First-principles data

beta-K2SO4 | vdW-DF2 | B0: 34 GPa
Ti2AlC MAX phase (space group #194) | PBE+D3 | E_form: -0.7 eV/atom